Calculated properties

RPBE+SOC predicts that a two-dimensional structure of AsNbSe₄ (remark: doubtful) has a workfunction of 5.08 eV. MS2 gives a sheet of TaS2 (-1% biaxial strain in its plane) a workfunction of 6.03 eV. RPBE gives a two-dimensional structure of SnVSe₃S (remark: doubtful) a workfunction of 5.28 eV. GGA-PBE predicts that a two-dimensional structure of InSbTe₃ (on the lattice of BiSbTe3) has a workfunction of 5.24 eV. RPBE+SOC predicts that a two-dimensional structure of SnTaTe₄ (+1% biaxial strain in its plane) has a workfunction of 4.81 eV. GGA-PBE predicts that a two-dimensional structure of titanium dichloride (on the lattice of TiS2) has a workfunction of 4.02 eV. r²SCAN predicts that a sheet of Mn2PAsS6 (remark: doubtful) has a workfunction of 4.91 eV. GGA-PBEsol gives a two-dimensional structure of TiHf₂Se₆ (+2% uniaxial strain along a shortest lattice vector) (remark: doubtful) a workfunction of 5.30 eV. GGA-PBEsol predicts that a two-dimensional structure of SnTiS₄ (remark: doubtful) has a workfunction of 6.30 eV. GGA-PBEsol predicts that a two-dimensional structure of nickel phosphorus trisulfide (remark: not the ground state) has a workfunction of 5.12 eV. GGA-PBE predicts that a two-dimensional structure of TaWTe₄ (+1.5% biaxial strain in its plane) has a workfunction of 4.83 eV. PW91 gives a sheet of Ge2Sb2Te a workfunction of 4.53 eV.